Simulation summary

cubic Si in Fd-3m, interstitial lanthanum atom at a 90° Shockley partial dislocation, Burgers vector 1/6⟨112⟩, line along ⟨110⟩, glide plane (111), core structure: glide set, with the double-period reconstruction, one defect per 15.4 Å of line | r²SCAN | shortest bond length of La at the dislocation core in the +1 charge state 2.77 Å | Löwdin Q(La), core site, charge state +1 0.11 e | lowest-energy site to core center distance (q = +1) 2.0 Å | percentage excess in Voronoi volume, in the pristine core, at its preferred site in charge state +1 4.4 %
4H-SiC, pair made of substitutional P on the Si site and a vacancy on the Si sublattice, 4H polytype, charge -1, spin 1, on the hexagonal site of Si and the quasi-cubic site of Si, about Cs symmetry, nucleus: Si with 4 C at 1.82 to 1.92 Å, 3.68 Å from the atom with the most spin | DD-PBE0 on HSE06 geometries (remark: the isotropic part lacks core polarization) | ²⁹Si isotropic hf coupling (Axx + Ayy + Azz)/3 9.92 MHz | anisotropic ²⁹Si hyperfine constant b (A∥ = a + 2b) 0.06 MHz
interstitial hydrogen near the interface between GeO2 and Ge(001), 4.2 Å into the Ge from interface 1, bonded to 2 Ge at charge +1, bonded to 1 Ge at charge -1 | r²SCAN (remark: one site in one model; its rebonding leaves an atom further out short of a bond; the same calculation in HSE06 missed its lab check) | effective correlation energy U_eff at charge state 0 0.08 eV
reaction Ru(dmbd)(CO)3(g) + 4 chd(g) → Ru(s) + 2/3 dmbd(g) + 14/3 C6H6(g) + 1/3 CH3CCH(g) + 3 H2O(g), chd: 1,3-cyclohexadiene, dmbd: 2,3-dimethylbutadiene | RPBE//rev-vdW-DF2 (remark: this method missed its lab check, putting depositions too far uphill) | electronic energy of reaction -2.58 eV | Gibbs free energy change at 200 °C for gaseous reactants and products each at 1 bar -4.88 eV | Gibbs free energy change at 300 °C for gaseous reactants and products each at 1 bar -5.32 eV | Gibbs free energy change at 400 °C for gaseous reactants and products each at 1 bar -5.77 eV
[VOF2(OH)(H2O)]⁻ dissolved in water, distorted trigonal bipyramidal, doublet | ωB97M-V/SMD//B3LYP-D4 with no outer waters | E_HOMO -9.043 eV | E(LUMO) (may correspond to a diffuse state) 0.813 eV | continuum solvation free energy ΔG_solv -313.0 kJ/mol | dipole moment μ about the centre of mass 7.79 D
gas-phase reaction RhCl(CO)2 + CH3OH → Rh(CH3O)(CO)2 + HCl | ωB97X-D3(BJ) | ΔrS(298 K, 1 bar) -9.4 J/(mol K) | zero-point vibrational energy contribution to the heat of reaction -11.1 kJ/mol
tetragonal GeSi3 in P-4m2, substitutional Er on the Si site, ordered alloy, Wyckoff 2g, site coordination 2 Si + 2 Ge, d_avg = 2.38 Å | r²SCAN with HSE06 band edges (remark: a further charge may be stable; this method missed its lab check) | highest stable charge state 1 e | minimum stable charge state -1 e
gas-phase electron-impact dissociative ionization e + SnF2(OH) → SnF2⁺ + OH + 2e | B2GP-PLYP-D3(BJ)//ωB97X-D3(BJ) (remark: not checked against measurements) | thermodynamic energy threshold E_thr at 0 K 12.64 eV